{"formula": "K2Zn2BeO4", "sg": "P-1", "xc": "r²SCAN", "density [g/cm³]": 4.05, "cohesive energy [eV/atom]": 4.06}
{"formula": "Pb7HgI16", "sg": "C2/m", "xc": "rev-vdW-DF2", "density [g/cm³]": 6.10, "energy above competing phases [meV/atom]": 8}
{"formula": "SbO(AsO4)", "sg": "C2/c", "xc": "r2SCAN+rVV10", "density [g/cm³]": 4.97, "energy above competing phases [meV/atom]": -51, "cohesive energy [eV/atom]": 4.30}
{"formula": "TlGaF6", "sg": "R-3", "xc": "optB86b-vdW", "density [g/cm³]": 6.06, "energy above competing phases [meV/atom]": 10}
{"formula": "AuBe55", "sg": "P-6", "xc": "r²SCAN", "density [g/cm³]": 2.52, "energy above competing phases [meV/atom]": 13, "cohesive energy [eV/atom]": 3.79, "states at Fermi level [per eV per atom]": 0.07}
{"formula": "half-Heusler TiCoSb", "sg": "F-43m", "xc": "r2SCAN+rVV10", "density [g/cm³]": 7.64, "energy above competing phases [meV/atom]": -284, "cohesive energy [eV/atom]": 4.90}
{"formula": "Ti2Ta4Al2C5", "sg": "R-3m", "xc": "r²SCAN", "density [g/cm³]": 9.58, "energy above competing phases [meV/atom]": 55, "cohesive energy [eV/atom]": 7.36, "states at Fermi level [per eV per atom]": 0.30}
{"formula": "NaBS2", "sg": "R-3c", "xc": "r²SCAN", "density [g/cm³]": 1.99, "cohesive energy [eV/atom]": 4.20}
{"formula": "R-niobium(V) oxide", "sg": "C2/m", "experimental value": "Nb2O5 (phase not stated): density = 4.47 g/cm³, cohesive energy = 6.79 eV per atom", "xc": "r²SCAN", "density [g/cm³]": 4.50, "energy above competing phases [meV/atom]": 8, "cohesive energy [eV/atom]": 6.75}
{"formula": "EuO(OH)", "sg": "P21/m", "xc": "r²SCAN", "density [g/cm³]": 6.49, "energy above competing phases [meV/atom]": -27, "cohesive energy [eV/atom]": 4.95}
{"formula": "BaRh2", "sg": "P4332", "xc": "GGA-PBEsol", "density [g/cm³]": 7.79, "states at Fermi level [per eV per atom]": 0.76}
{"formula": "Cs5GdO4", "sg": "Cmc2_1", "xc": "r²SCAN", "density [g/cm³]": 4.97, "energy above competing phases [meV/atom]": 57, "cohesive energy [eV/atom]": 3.62}